Simulation summary

| formula | method | smallest C-C interatomic spacing [Å] | min. C–W distance, d$_{min}$ [Å] | smallest W-W interatomic spacing [Å] |
|---|---|---|---|---|
| WC(31-43) twin GB (WC prototype) | DFT (r2SCAN) | 1.47 | 2.12 | 2.57 |